| crystal | method | remark | result |
|---|---|---|---|
| Tl(0001) on AlF3(10−10) (rhombohedral trifluoride structure) | r²SCAN+rVV10 | this method failed a lab check: a work of adhesion's change between two substrates | ideal work of separation (W$_{sep}$) 0.17 J m-2; metal–substrate work of adhesion W$_{a}$ (not exceeding 2σ_metal) 0.17 J m-2; Young–Dupré contact angle 130 degrees |
| hexagonal WN(10$\bar{1}$0) grown on cubic InP(110) | r²SCAN+rVV10 | this method failed a lab check: work of separation | separation work 0.61 J m-2 |
| Fd-3m YPt2(100) on Pnma MoO3(100) | r²SCAN+rVV10 | this method failed a lab check: work of separation | separation work 3.17 J m-2 |
| Tl(0001) on CoSi$_{2}$(110) | r²SCAN+rVV10 | - | ideal work of separation (W$_{sep}$) 1.46 J m-2; metal–substrate work of adhesion W$_{a}$ (not exceeding 2σ_metal) 0.94 J m-2; Young–Dupré contact angle 0 degrees; interface distance d$_{int}$ 2.34 Å |
| Rh$_{3}$Se$_{8}$/Ge(100) interface | r²SCAN with HSE06 band edges | this method failed its lab check | barrier height Φ$_{Bn}$ 0.53 eV; barrier height Φ$_{Bp}$ 0.13 eV |
| NbPtSi on AlGaAs2(001) | r2SCAN meta-GGA | - | interface energy E$_{int}$ 1.42 J m-2 |
| rhombohedral Sb(0001) grown on hexagonal InGaO$_{3}$(0001) | r²SCAN+rVV10 | - | minimum distance across the interface d$_{min}$ 2.48 Å; dipole potential step across the interface -0.07 eV |
| ZrS2 on PtSe2 | r²SCAN+rVV10 with HSE06 band edges | - | band offset CBM(ZrS$_{2}$) − CBM(PtSe$_{2}$) -0.821 eV |
| Cmc21 MoP2(010) on Pnma LaAsTe(001) | r²SCAN+rVV10 | this method failed a lab check: work of separation | separation work 0.87 J m-2 |
| Hf on InAs(110) | r2SCAN meta-GGA | - | interface energy E$_{int}$ -0.35 J m-2 |
| ZrCr$_{2}$/AlN(0001) interface | r2SCAN meta-GGA | - | interface energy E$_{int}$ 2.34 J m-2 |
| ZrO$_{2}$ with a largely disordered BeTi overlayer, interfacial oxygen 7 nm⁻² | r²SCAN with HSE06 band edges | a learned potential made the glass; doubtful | barrier height Φ$_{Bp}$ 4.235 eV |
| Mo$_{0.25}$W$_{0.75}$Se$_{2}$/HfS$_{2}$ van der Waals heterostructure | r²SCAN+rVV10 | - | interlayer binding energy per unit area 15.67 meV/Å^2; vertical distance between the layers 3.438 Å; interlayer dipole step -0.072 eV |
| C$_{49}$-TiSi$_{2}$/InP(110) interface | r2SCAN meta-GGA | - | interface energy E$_{int}$ 0.47 J m-2 |
| monoclinic In$_{6}$S$_{7}$(001)/orthorhombic MoO$_{3}$(100) | r²SCAN+rVV10 with HSE06 band edges | - | band offset VBM(In$_{6}$S$_{7}$) − VBM(MoO$_{3}$) 2.82 eV; band offset CBM(In$_{6}$S$_{7}$) − CBM(MoO$_{3}$) 0.33 eV |
| Pd$_{2}$As/SiGe(110) interface | r²SCAN with HSE06 band edges | this method failed its lab check | barrier height Φ$_{Bn}$ 0.81 eV; barrier height Φ$_{Bp}$ 0.23 eV |